Compound	Symmetry	Method	Plasma energy ħω_p [eV]	Root-mean-square Fermi velocity [×10⁵ m/s]	ρ·λ [×10⁻¹⁶ Ω m²]	ωp,min [eV]	Maximum plasma frequency [eV]	Resistivity–mean free path product along the best axis [×10⁻¹⁶ Ω m²]
Ti4ZnC2Sb	P-6m2, hexagonal	DFT (r2SCAN)	3.65	3.92	15.6	1.66	4.31	11.5
Fr4Pa3Si4O17	C2/m, monoclinic	DFT (r2SCAN)	0.12	0.14	495	0.06	0.19	217
ScTiZnAl	I-4m2, tetragonal	DFT (r2SCAN)	2.08	2.78	35.5	1.92	2.15	31.3
Y5NiIr4	P4/mmm, tetragonal	DFT (r2SCAN)	4.61	6.07	15.8	4.07	5.53	12.4
YAlSi	P-6m2, hexagonal	DFT (r2SCAN)	2.13	5.31	61.0	2.08	2.15	60.7
NbAg2Au8	C2/m	DFT (r2SCAN)	2.71	3.89	28.9	2.09	3.10	21.9
Ir2In2Ga	Immm, orthorhombic	DFT (r2SCAN)	4.73	6.46	15.2	4.01	5.67	10.9
MgAu2Bi	P4/mmm	DFT (r2SCAN)	6.73	10.9	12.5	6.52	6.83	12.0